{"compound": "GaAs", "system": "B_Ga–Va_Ga center, charge -1, spin 1, about Cs symmetry, nucleus: As with 1 B at 2.16 Å and 3 Ga at 2.49 Å, 3.56 Å from the atom with the most spin", "method": "DD-PBE0 on HSE06 geometries", "remark": "the isotropic part lacks core polarization", "⁷⁵As isotropic hfcc [MHz]": 16.2, "b(⁷⁵As) (anisotropic hf term, A∥ = a + 2b) [MHz]": 5.49}